Calculated properties

DFT (PBEsol) predicts that Lu4FeZn3 (P4/mmm, no. 123) has a bulk modulus K of 83 GPa. HSE06 hybrid DFT predicts that LiTaF6 (P42/mcm, no. 132) has a bulk modulus K of 30 GPa. DFT (PBEsol) predicts that MgAu2Ga (Fm-3m, no. 225) has a bulk modulus K of 105 GPa. SevenNet-l3i5 (machine-learned potential) gives CoNi3Au3In3 (P3m1, no. 156) a bulk modulus K of 106 GPa. DFT (PBEsol) predicts that CaNiGe2 (Cmcm, no. 63) has a bulk modulus K of 86 GPa. DFT (PBEsol) predicts that ZrPd2Co (P4/mmm) has a bulk modulus K of 195 GPa. rVV10 predicts that C5H4N2O3Se2 (P-1) has a bulk modulus K of 21 GPa. DFT (PBEsol) gives V5WFe4 (P4/mmm, no. 123) a bulk modulus K of 237 GPa. optB88-vdW gives GaBAs2 (P-4m2) a bulk modulus K of 84 GPa. MACE-MPA-0 (machine-learned potential) predicts that Ni12AlSi3 (P4/mmm) has a bulk modulus K of 194 GPa. PET-OMAD-S (machine-learned potential) predicts that Ti3Pb (I4/mmm) has a bulk modulus K of 109 GPa. MACE-MPA-0 (machine-learned potential) gives Pd2AuBi4 (R-3m, no. 166) a bulk modulus K of 61 GPa. DFT-LDA predicts that Cs2RbIrO6 (Fm-3m) has a bulk modulus K of 56 GPa. r2SCAN meta-GGA predicts that L10 VPt has a bulk modulus K of 264 GPa. PET-OMat-S (machine-learned potential) gives Hf6NiPt (Pm-3, no. 200) a bulk modulus K of 123 GPa. MACE-MPA-0 (machine-learned potential) gives TiFe6Ge6 (Immm, no. 71) a bulk modulus K of 148 GPa.